First-principles data

| crystal | symmetry | method | formation enthalpy [eV/atom] |
|---|---|---|---|
| In2P2S2Te5Se | P1 | PBEsol | -0.10 |